DFT results

Crystal & Symmetry & System & Method & Remark & Result \\
\hline
rhombohedral BiKO6Zr2 & No. 146 & - & MACE-MPA-0 (machine-learned potential) & - & volume 14.9 Å^3/atom \\
Mo3Sn2S3Se7 & P3m1 & - & LDA & doubtful: it includes the strain energy of another functional's geometry & formation energy per atom -0.38 eV atom⁻¹ \\
hexagonal Cu2InNi2Sb & No. 187 & - & PET-OMat-S (machine-learned potential) & doubtful: the cell is unstable against strain in DFT & elastic modulus C11 110.9 GPa; elastic modulus C12 190.4 GPa; elastic modulus C13 63.71 GPa; elastic modulus C33 202.1 GPa; elastic modulus C44 14.24 GPa \\
orthorhombic N2Ti3Zr & No. 74 & - & PBEsol & - & mass per unit volume 5.607 g/cm³; avg. NN distance rNN 2.092 angstrom; a-axis length 6.147 angstrom; unit cell dimension b 6.946 angstrom; unit cell dimension c 7.291 angstrom; mean Zr-site bond distance (CN = 3) 2.188 angstrom \\
orthorhombic CoCr5 & No. 65 & - & MACE-MPA-0 (machine-learned potential) & not the ground state & modulus of rigidity (Hill average) 101.9 GPa; Young's modulus E in the Hill approximation 255.6 GPa; Poisson's ratio from the Hill-averaged bulk and shear moduli 0.254; vL (polycrystal) 6.359 km/s; transverse acoustic velocity vT in polycrystalline form 3.653 km/s; θD^el 534.3 K \\
hexagonal Mo6P4Zr & No. 187 & - & SevenNet-0 (machine-learned potential) & - & elastic modulus C44 48.35 GPa; Poisson's ratio from the Hill-averaged bulk and shear moduli 0.412; vL (polycrystal) 5.933 km/s; transverse acoustic velocity vT in polycrystalline form 2.290 km/s; θD^el 312.9 K \\
rhombohedral B2FeInO6 & No. 148 & ↑↑↓ & r²SCAN & - & theoretical bandgap 1.91 eV \\
ZrO2 & P42/nmc & +1.5% shear strain between [100] and [001] & vdW-DF & - & electron band mass 0.85 m₀ \\
trigonal As4CaMg5 & No. 164 & - & r²SCAN & - & theoretical smallest direct gap 1.913 eV \\
monoclinic HfPtS6Zr & No. 8 & - & rVV10 & - & K0 39 GPa \\
C5H8F4N2O & C2/c & +1.5% biaxial strain in the (001) plane & DD-r2SCANH & - & theoretical smallest direct gap 9.440 eV \\
Ir3PtAl4 & P2/m & - & LDA & - & N(E) within ~0.2 eV of EF 0.349 states/eV per atom \\
Na2FeC5N6H4O3 & Pnnm & -3% biaxial strain in the (001) plane, other dimensions held & LDA & doubtful & direction-averaged hole mass mh (harmonic mean) 4.704 m₀ \\
tetragonal LaLuO8V2 & No. 119 & - & r²SCAN & - & electron band mass 1.23 m₀ \\
rhombohedral BrI6Rb & No. 166 & - & r²SCAN & doubtful & optical constant n at 589 nm 2.474; optical constant k at λ = 589 nm 0.707 \\
hexagonal Al3AuGe2In3 & No. 189 & +2.4% isotropic strain within the (10-10) plane & MACE-MPA-0 (machine-learned potential) & - & volume 21.3 Å^3/atom \\